Calculated properties

[optB88-vdW] trigonal ordered Zr0.5Ti0.5S2 (P-3m1), applied [0001]–[1-100] shear of +1.8%: lowest q = 0 optical phonon frequency ν_opt (minus sign if imaginary) = -63.31 cm-1